Simulation summary

Task: estimate the LAK ΔSCF on r2SCAN geometries result for an In atom (with a share of the trapped electrons; neighbours O at 2.25, 2.26, 2.34, 2.34 and 2.43 Å; nearest metal Zn at 2.97 Å; 2.41 Å from the defect) at interstitial H (charge -1; as a hydroxyl; nearest metals Zn at 2.4 Å, In at 2.4 Å, Zn at 2.4 Å, In at 2.5 Å and Zn at 2.9 Å) in amorphous oxide with a metal composition of In:Ga:Zn = 5:1:6 (remark: not checked against measurements; a learned potential made the glass; the structure isn't a minimum in HSE06; it may ionize in a larger cell; metals trap two of the electrons, and in HSE06 such forms are almost never as stable as charge +1; without the cell's charged background, about 0.2 eV higher per unit of positive charge).
Answer: core-electron binding energy shift ΔCEBE of In 3d from the In mean in the defect-free film -0.73 eV

Q: What does HSE06 ΔSCF on r2SCAN geometries give for a metal with a share of the trapped electrons at interstitial H (charge -1; with two electrons trapped on metals) in amorphous-phase InGaZnO4 (remark: not checked against measurements; a learned potential made the glass; without the cell's charged background, about 0.2 eV higher per unit of positive charge; some sites may ionize in a larger cell; some sites aren't minima in HSE06; most sites include a lasting rearrangement of the glass; most sites are probably less stable than at charge +1)?
A: The In 3d ⟨ΔE_b⟩ over 68 In sites (zero at the mean In binding energy of the film without defects) is -0.53 eV, the min. ΔBE(In 3d) (68 In sites, vs. mean In BE of the defect-free film) is -1.40 eV, the maximum ΔE_B(In 3d) over 68 In-occupied sites, referenced to the mean for In in the defect-free film is 0.36 eV and the avg. ΔBE(In 3d) (19 sites bonded to 3 O, vs. mean In BE of the defect-free film) is -0.38 eV.

Q: What does LAK ΔSCF on r2SCAN geometries give for an In atom (neighbours O at 2.06, 2.09, 2.20 and 2.28 Å; H at 1.78 Å; nearest metal Ga at 3.04 Å; 1.78 Å from the defect) at an O vacancy with one H 3.9 Å away (charge -1; as H on metal; the missing O was bonded to 1 In and 2 Ga; the metals nearest to the vacant site are In at 1.4 Å, Ga at 1.7 Å, Zn at 2.2 Å, Ga at 2.8 Å and Zn at 3.6 Å) in amorphous oxide with a metal composition of In:Ga:Zn = 1:2:1 (remark: not checked against measurements; a learned potential made the glass; metals trap two of the electrons, and in HSE06 such forms are almost never as stable as charge +1; without the cell's charged background, about 0.2 eV higher per unit of positive charge)?
A: The core-electron binding energy shift ΔCEBE of In 3d from the In mean in the defect-free film is 0.01 eV.

Task: estimate the LAK ΔSCF on r2SCAN geometries result for an In atom (neighbours O at 2.07, 2.07, 2.08, 2.13 and 2.23 Å; nearest metal Zn at 3.25 Å; 2.8 Å from the defect) at interstitial H (charge +1; as a hydroxyl; nearest metals Zn at 2.3 Å, In at 2.6 Å, In at 2.7 Å, In at 2.8 Å and In at 3.0 Å) in a-InZnO (In:Zn = 2:1) (remark: not checked against measurements; a learned potential made the glass; without the cell's charged background, about 0.2 eV higher per unit of positive charge).
Answer: core-electron binding energy shift ΔCEBE of In 3d from the In mean in the defect-free film -0.12 eV

Task: estimate the HSE06 ΔSCF on r2SCAN geometries result for an In atom (with a share of the trapped electrons; neighbours O at 2.16, 2.16, 2.19 and 2.33 Å; nearest metal In at 2.93 Å; 1.87 Å from the defect) at an O vacancy (charge 0; the missing O was bonded to 3 In; nearest metals In at 1.5 Å, In at 1.9 Å, In at 2.7 Å, In at 2.8 Å and Zn at 2.9 Å) in a-InZnO (In:Zn = 5:1) (remark: not checked against measurements; a learned potential made the glass).
Answer: core-electron binding energy shift ΔCEBE of In 3d from the In mean in the defect-free film -0.08 eV

Task: estimate the r2SCAN ΔSCF result for a metal with a share of the trapped electrons at an O vacancy (charge 0) in amorphous oxide with a metal composition of In:Ga:Zn = 2:1:3 (remark: not checked against measurements; a learned potential made the glass; some sites may ionize in a larger cell; some sites include a lasting rearrangement of the glass).
Answer: In 3d ⟨ΔE_b⟩ over 24 In sites (zero at the mean In binding energy of the film without defects) -0.41 eV, min. ΔBE(In 3d) (24 In sites, vs. mean In BE of the defect-free film) -0.72 eV, maximum ΔE_B(In 3d) over 24 In-occupied sites, referenced to the mean for In in the defect-free film -0.01 eV, site-to-site variation (1σ) in the In 3d core-level shift across the 24 sites where the atom in question is In 0.22 eV, avg. ΔBE(In 3d) (4 sites bonded to 3 O, vs. mean In BE of the defect-free film) -0.36 eV and avg. ΔBE(In 3d) (15 sites bonded to 4 O, vs. mean In BE of the defect-free film) -0.39 eV

Task: estimate the LAK ΔSCF on r2SCAN geometries result for an In atom (neighbours O at 2.13, 2.15, 2.21, 2.22 and 2.28 Å; H at 1.93 Å; nearest metal Zn at 3.13 Å; 1.92 Å from the defect) at an O vacancy holding one H (charge +1; as H on metal; the missing O was bonded to 3 In; nearest metals In at 1.9 Å, In at 2.3 Å, In at 2.6 Å, Zn at 3.3 Å and Zn at 3.3 Å) in a-InZnO (In:Zn = 1:1) (remark: not checked against measurements; a learned potential made the glass; includes a lasting rearrangement of the glass; without the cell's charged background, about 0.2 eV higher per unit of positive charge).
Answer: core-electron binding energy shift ΔCEBE of In 3d from the In mean in the defect-free film -0.12 eV

Task: estimate the r2SCAN ΔSCF result for an In atom (neighbours O at 2.02, 2.06, 2.06, 2.15 and 2.47 Å; nearest metal In at 3.31 Å; 3.27 Å from the defect) at interstitial H (charge +1; as a hydroxyl; nearest metals In at 2.6 Å, In at 2.7 Å, In at 3.1 Å, In at 3.3 Å and In at 3.4 Å) in amorphous-phase In2O3 (remark: not checked against measurements; a learned potential made the glass; includes a lasting rearrangement of the glass; without the cell's charged background, about 0.2 eV higher per unit of positive charge).
Answer: core-electron binding energy shift ΔCEBE of In 3d from the In mean in the defect-free film 0.03 eV

Task: estimate the LAK ΔSCF on r2SCAN geometries result for an In atom (neighbours O at 2.02, 2.14, 2.19, 2.22 and 2.26 Å; nearest metal In at 3.18 Å) in a-InGaO (In:Ga = 3:1) (defect-free, quenched sample 6) (remark: not checked against measurements; a learned potential made the glass).
Answer: core-electron binding energy shift ΔCEBE of In 3d from the In mean in the defect-free film 0.35 eV

Task: estimate the r2SCAN ΔSCF result for an In atom (neighbours O at 2.01, 2.10, 2.11 and 2.21 Å; H at 1.75 Å; nearest metal In at 3.16 Å; 1.75 Å from the defect) at an O vacancy holding two H (charge 0; as two H on metals; the missing O was bonded to 3 In and 1 Ga; nearest metals In at 2.1 Å, Ga at 2.2 Å, In at 2.4 Å, In at 2.4 Å and Ga at 3.7 Å) in amorphous oxide with a metal composition of In:Ga:Zn = 3:2:1 (remark: not checked against measurements; a learned potential made the glass).
Answer: core-electron binding energy shift ΔCEBE of In 3d from the In mean in the defect-free film -0.72 eV

Q: What does r2SCAN ΔSCF give for an In atom (with a share of the trapped electrons; neighbours O at 2.15, 2.20, 2.33 and 2.57 Å; nearest metal In at 2.88 Å; 3.06 Å from the defect) at interstitial H (charge -1; as a hydroxyl; nearest metals Ga at 2.4 Å, Ga at 2.8 Å, Zn at 2.8 Å, In at 2.9 Å and In at 3.1 Å) in amorphous oxide with a metal composition of In:Ga:Zn = 2:3:1 (remark: not checked against measurements; a learned potential made the glass; it may ionize in a larger cell; metals trap two of the electrons, and in HSE06 such forms are almost never as stable as charge +1; includes a lasting rearrangement of the glass; without the cell's charged background, about 0.2 eV higher per unit of positive charge)?
A: The core-electron binding energy shift ΔCEBE of In 3d from the In mean in the defect-free film is -0.64 eV.

Q: What does HSE06 ΔSCF on r2SCAN geometries give for an In atom (neighbours O at 2.06, 2.13, 2.13, 2.18, 2.22 and 2.30 Å; nearest metal In at 3.16 Å) in a-InGaO (In:Ga = 2:1) (defect-free, quenched sample 7) (remark: not checked against measurements; a learned potential made the glass)?
A: The core-electron binding energy shift ΔCEBE of In 3d from the In mean in the defect-free film is -0.29 eV.